First-principles data

TiSrO₃ (#99) by GGA-PBEsol (remark: doubtful) => average nearest-neighbor distance 2.079 Å, lattice constant c 3.905 Å